the gas-phase dissociative electron attachment e⁻ + Mo(EtCp)H2 → Mo(EtCp)H + H⁻ by r²SCAN-D4//ωB97X-D3(BJ) (remark: not checked against measurements; a ground state's spin is unsure) -> thermochemical threshold at 0 K 2.17 eV
amorphous SiO$_{2}$ dried to 1.4 free OH per nm², with strained Si atoms exposed, reaction O-H* + SiMe3(NMe2) → O-SiMe3* + HNMe2 (SiMe3(NMe2) = (dimethylamino)trimethylsilane), at a gas pressure of 10 Pa, in a 1.45 nm² simulation cell by transition-state theory on ωB97M-V//r²SCAN+rVV10 (remark: r2SCAN+rVV10 missed its lab check on sticking probabilities; one patch of a glass that a learned potential made; the slab has a lower form; with estimated vibrations) -> log10 k$_{fwd}$ (k$_{fwd}$ in s⁻¹, adsorbed reactant) at 250 °C 0.8
zinc-blende GaP [F-43m], vacancy of Ga, charge -3, atom: Ga with 4 P at 2.31 to 2.39 Å, 3.8 Å from the defect by r²SCAN -> ground-state Bader charge of Ga 0.77 e, change in Ga Bader charge relative to the perfect crystal -0.03 e
Ir_Pt defect in a free-standing 1T-PtSe$_{2}$ monolayer by HSE06 (remark: a hybrid suits the metal reservoir poorly; not checked against measurements) -> formation energy when neutral (from fcc Ir and fcc Pt) 0.91 eV
a-In-Zn-O (cation ratio In:Zn = 1:1), Zn atom (bonded to 4 O; 3.34 Å from the defect) at an O vacancy holding one H (charge +1; as H on metal; the missing O was bonded to 4 In; nearest metals In at 2.1 Å, In at 2.2 Å, In at 2.2 Å, In at 2.4 Å and Zn at 3.5 Å) by HSE06 on r²SCAN geometries (remark: such values missed their lab check; a learned potential made the glass) -> nuclear quadrupole coupling constant C_Q of ⁶⁷Zn 24.7 MHz
amorphous Al$_{2}$O$_{3}$ substrate (OH density 7.2/nm²) after the tetrakis(dimethylamino)molybdenum precursor chemisorbs on O-H* and loses one ligand as dimethylamine to leave O-Mo(NMe2)3*, H2 adsorbed, at a gas pressure of 10 Pa, in a 1.11 nm² simulation cell by transition-state theory on ωB97M-V//r²SCAN+rVV10 (remark: not checked against measurements; a structure isn't fully relaxed; its electronic state is in doubt; one patch of a glass that a learned potential made; the precursor's own reaction is doubtful; the slab has a lower form) -> common logarithm of the fraction of sites occupied by the intact molecule at equilibrium at 250 °C, disregarding reactions -8.7
bixbyite In$_{2}$O$_{3}$ [No. 206], gold atom occupying an indium lattice site, charge 0, on the In site with 6 O at 2.13 to 2.23 Å, atom: O with 3 In at 2.05 to 2.11 Å and 1 Au at 2.63 Å, 2.6 Å from the defect by PBEsol ΔSCF on r²SCAN geometries (remark: such values missed their lab check) -> E$_{B}$(O 1s) − E$_{B}$(O 1s, perfect crystal) -0.64 eV
InGaZnO$_{4}$ in a low-density amorphous state at 5.24 g/cm³, In atom (bonded to 5 O; 3.72 Å from the defect) at an O vacancy holding two H (charge 0; as two H on metals; the missing O was bonded to 2 Ga and 1 Zn; nearest metals Ga at 1.7 Å, Ga at 1.9 Å, Zn at 3.4 Å, In at 3.9 Å and Ga at 4.1 Å) by r²SCAN (remark: such values missed their lab check, which had only other elements; a learned potential made the glass) -> C_Q(¹¹⁵In) 143 MHz, asymmetry η$_{Q}$ of the quadrupole coupling tensor 0.19
AlN, hafnium atom occupying an aluminum lattice site, +1 charge state, 1 × 10²⁰ defects per cm³, excluding scattering by free carriers, isotropic average by r²SCAN + T-matrix and Boltzmann transport (remark: this method missed its lab check on dopants that give free carriers; the defect's scattering is probably a little low) -> κ$_{L}$ at 200 K 143 W/(m K), κ$_{L}$ at 400 K 93.9 W/(m K), κ$_{L}$ at 600 K 69.6 W/(m K)
β-Si3N4(0001) with 6.0 NH2 and 6.0 NH per nm², band of the C-C stretch of CH bonded to two C and Hf (mixed with the bend of CH bonded to two C and Hf; the highest in wavenumber of 3 such; one mode per cell) at the reacting site after the step N-H* + Hf(MeCp)2Me(OMe) → N-Hf(MeCp)2(OMe)* + CH4, 1.5 nm² cell by r²SCAN+rVV10 (remark: such values missed their lab check in r2SCAN+rVV10; the product may have lower forms) -> wave number (harmonic) 1524 cm-1, harmonic band position after H → D exchange 1483 cm-1
F_O in amorphous In-Ga-Zn-O (In:Ga:Zn = 2:3:1), O site, first coordination shell in the undefected structure: 2 Ga (1.84, 1.87 Å) + 1 In (2.07 Å) by DD-PBE0 (remark: a learned potential made the glass; not checked against measurements; one site in one model) -> O vacancy filling energy relative to ½F$_{2}$ (q = 0 empty, q = +1 filled, E$_{F}$ at the CBM, negative if exothermic) -3.21 eV, O vacancy filling energy relative to ½F$_{2}$ (q = +2 empty, q = +1 filled, E$_{F}$ at the CBM, negative if exothermic) -5.69 eV
gaseous ZrH4 by PBE0-D3(BJ) -> r(Zr-H) between the central atom and the ligand 1.843 angstrom, intrinsic atomic orbital partial charge on the central zirconium 1.27 e, net Bader charge on the Zr center 2.18 e